{"formula": "In₂SrCl₂Br₂", "sg": "C2/m", "xc": "rVV10", "shear modulus (Hill average) [GPa]": 4.38, "Young's modulus (Hill average) [GPa]": 12.26, "Poisson's ratio (Hill average)": 0.400, "longitudinal speed of sound in a polycrystal [km/s]": 2.598, "transverse speed of sound in a polycrystal [km/s]": 1.059}
{"formula": "LuInO₂F₂", "sg": "Pc", "xc": "r2SCAN+D4", "volume [Å³ per atom]": 12.9}
{"formula": "Cd₄SeS₂Te", "sg": "Cm", "xc": "HISS", "computed band gap [eV]": 1.56}
{"formula": "NbW", "sg": "Fd-3m", "xc": "hybrid DFT (HSE06)", "density of states within about 0.2 eV of the Fermi level [states/eV per atom]": 0.637, "mean Fermi velocity [10⁵ m/s]": 7.617}
{"formula": "La4Al3Ga", "sg": "Cm", "xc": "MACE-MPA-0 (machine-learned potential)", "formation energy [eV per atom]": -0.42}
{"formula": "CsAcSeS", "sg": "P2/m", "xc": "hybrid DFT (HSE06)", "computed band gap [eV]": 3.29}
{"formula": "Al₃NP₂", "sg": "P6₃mc", "xc": "DFT-PBEsol", "bulk modulus [GPa]": 103}
{"formula": "hcp argon", "sg": "P6₃/mmc", "xc": "r2SCAN+D3(BJ)", "computed band gap [eV]": 9.58, "experiment": "Ar (fcc, Fm-3m): band gap 14.19 eV"}
{"formula": "CoNiAgIr", "sg": "Pmm2", "case": "uniaxial strain ∥ [010]: -1%", "xc": "DFT-PBEsol", "density of states within about 0.2 eV of the Fermi level [states/eV per atom]": 1.409, "mean Fermi velocity [10⁵ m/s]": 2.042, "spin polarisation near the Fermi level [%]": -35.16, "largest spin moment on one atom [μB]": 1.627, "energy relative to the unstrained cell [meV/atom]": 1.244, "uniaxial stress, positive in tension [GPa]": -2.660}
{"formula": "Sr2Ir2GaGe", "sg": "P4mm", "xc": "DFT (r2SCAN)", "formation energy [eV per atom]": -0.65}
{"formula": "Ba₂CuO₃", "sg": "Immm", "case": "uniaxial strain ∥ [001]: -1%", "xc": "DFT-PBEsol", "volume [Å³ per atom]": 16.5}
{"formula": "YZrSn₂", "sg": "Pm", "xc": "HSE03", "computed band gap [eV]": 0.00}